A (0001) slab of Y8SiSe4S3 (R-3m) (half a layer of Se termination above 4 Y) was studied in r²SCAN, where its average surface energy equals 1.12 J/m^2 and its mean tensile surface stress averaged over in-plane directions equals 0.8 N/m.

Within r²SCAN, a (100) slab of Al4BaS7 (Pmn21) (AlS2 termination above Al2S2, from the bulk band edges) is found to have an EA of 2.95 eV.